Simulation summary

Compound  Symmetry  Theory  Energy width ΔE of the hyperbolic window [eV]  Mean imaginary dielectric constant ε₂ due to interband transitions at wavelengths of 800 to 2500 nm
In₃La₂Ni₂  C2/m  r²SCAN  0.00  39